Formula; Space group; System; Theory; Remark; Trajectory maximum of E_pot − E_pot(perfect crystal) [eV]
magnesium oxide; Fm-3m, #225; recoiling O atom, single 81 eV recoil along [0.63 1 -0.58] in a 184-atom cell at 0 K, 6-fold Mg coordination, launched 40° from the vector to a bonded neighbour, initial line of flight passing 0.9 Å from the Mg atom 3.5 Å ahead; RPBE on r2SCAN geometries; not checked against measurements; 53.65